crystal & space group & system & theory & result \\
\hline
ilmenite-type MnGeO$_3$ & R$\bar{3}$ & calculated at 600 K & r2SCAN+U & cubic forces at classical thermal displacements percent of harmonic 18; four phonon percent of heat carrying phonons scattering 11; tunnelling percent of conductivity 12 \\
Ba3 Mn2 O9 Sc1 & P6$_3$/mmc & calculated at 300 K & r2SCAN+U & frequency below which heat is carried in 100 nm grains (50%) 66 cm-1; frequency below which heat is carried in 100 nm grains (90%) 232 cm-1 \\